Calculated properties

At the r2SCAN meta-GGA level, C2 Sb1 Zr3 in P6₃/mmc shows a bulk modulus K of 162 GPa. According to r²SCAN+rVV10, In3 S2 Se2 in R3̄m has a mass density of 5.67 g/cm³, an energy above the convex hull of competing phases of 44 meV per atom, an E_coh per atom of 3.46 eV atom⁻¹ and a density of states at the Fermi level of 0.14 per eV per atom.